DFT results

Q: What does r2SCAN meta-GGA give for InNbTa (I4mm, tetragonal)?
A: The heat of formation is 0.01 eV per atom.

Q: What does r²SCAN+rVV10 give for K2Te2 (P-62m, hexagonal)?
A: The theoretical E_g^dir is 1.19 eV and the theoretical band gap including spin-orbit coupling is 0.26 eV.

Task: estimate the r2SCAN meta-GGA result for Pt2Fe2V (C2/m, monoclinic).
Answer: stiffness coefficient c44 112 GPa, stiffness coefficient c55 63.9 GPa, stiffness coefficient c66 127 GPa, stiffness coefficient c15 26.7 GPa, stiffness coefficient c25 -27.9 GPa and stiffness coefficient c35 -13.3 GPa

Task: estimate the r²SCAN+rVV10 result for TeSe (Pmmn, orthorhombic).
Answer: d_NN(Te–Se) 2.53 Å

Q: What does r2SCAN meta-GGA give for Sr2Cu5Zn4 (Fmmm)?
A: The mean Bader atomic volume of strontium is 18.9 Å3, the mean Bader atomic volume of copper is 17.8 Å3 and the mean Bader atomic volume of zinc is 17.5 Å3.

Q: What does r²SCAN+rVV10 give for (CH3NH3)2KRuBr6 (P-3m1, trigonal)?
A: The heat of formation is -0.53 eV per atom.

Task: estimate the r2SCAN meta-GGA result for Fe2Zn (P-3m1).
Answer: magnetic moment 1.59 μ_B/atom

Task: estimate the r2SCAN meta-GGA result for In4Ti3Hf (Pmma, orthorhombic).
Answer: mean atomic volume 19.9 Å3/atom